Calculated properties

Within hybrid DFT (HSE06), Ta5WRu4 (P4/mmm) is found to have a calculated band gap of 0.00 eV. Within DFT-PBEsol, HgPb4S3Se2 (I4/mmm) is found to have an E_form of -0.43 eV/atom. When MgGeO3 (phase not stated) at ambient pressure is measured, the refractive index is 1.759 (at 589 nm, greatest principal value). MgGeO3 (P2_1/m) (at 4 gigapascals) was studied in HSE06+BSE, where its n_BSE(589 nm) equals 1.816. Within SevenNet-0 (machine-learned potential), In2GaAlO6 (Cm) is found to have a bulk elastic modulus of 107 GPa. ZrPtS4 (P2/m) (+0.5% uniaxial strain along [001]) was studied in r²SCAN+D3(BJ), where its a-axis lattice constant equals 5.767 Å, its length of lattice vector b equals 3.614 Å, its unit cell dimension c equals 5.956 Å, its mass density equals 5.549 g/cm^3, its mean distance to the closest neighbouring atom equals 2.447 Å and its smallest first-neighbour distance of platinum equals 2.417 Å. Within r²SCANh, K2CdSnI6 (R3) (+1% biaxial strain in the (0001) plane) is found to have a calculated lowest direct band-gap energy E_dir of 2.443 eV. Within DFT (r2SCAN), CsRhS2 (R-3m) is found to have an elastic tensor component C33 of 102.2 GPa, an elastic tensor component C44 of 35.83 GPa, a νH of 0.264, an aggregate compressional wave velocity VP of 4.686 km/s, a polycrystalline transverse sound velocity of 2.653 km/s and a ΘD (elastic) of 311.1 K. Within DFT (r2SCAN), Mn5CoNi (R3m) (+2% equibiaxial strain in (0001)) is found to have an a-axis lattice constant of 2.493 Å, a unit cell dimension c of 41.57 Å, a mass density of 8.737 g/cm^3, a mean distance to the closest neighbouring atom of 2.424 Å, a smallest first-neighbour distance of cobalt of 2.404 Å and a longest Co–neighbour distance in the first coordination sphere of 2.493 Å. anosovite-type Ta3N5 (+2.25% shear deformation between [001] and [010]) was studied in SCAN+rVV10, where its calculated band gap equals 1.52 eV. Within DFT (LDA), BiNSe2F6 (Cmmm) (remark: doubtful: it relaxed to a cell whose proportions differ from the given one's by over 8%) is found to have an E_form of -1.21 eV/atom. Zr2VMnGe2 (P-4m2) was studied in DFT-PBEsol (remark: doubtful), where its bulk elastic modulus equals 149 GPa. Within PBEsol0, RbReO4 (I4_1/a) (+2% equibiaxial strain in (100)) is found to have a calculated lowest direct band-gap energy E_dir of 6.444 eV. ordered Hf0.5Ti0.5O2 (I-4m2) was studied in MACE-MPA-0 (machine-learned potential), where its V/N equals 13.0 Å³ per atom. Ta3PdPt2 (P4/mmm) was studied in DFT (r2SCAN), where its average DOS within approximately ±0.2 eV of the Fermi level equals 0.596 states/eV per atom. Within LAK, Si5GeSn4 (R3m) (+1% biaxial strain in the (10-10) plane, other dimensions held) is found to have a calculated lowest direct band-gap energy E_dir of 0.178 eV. Cs2SF2Br4 (I4/mmm) was studied in hybrid DFT (HSE06), where its mass density equals 3.595 g/cm^3, its mean distance to the closest neighbouring atom equals 2.544 Å, its a-axis lattice constant equals 7.569 Å, its unit cell dimension c equals 10.57 Å and its average distance from the F site to the atoms in its nearest-neighbour shell equals 1.774 Å.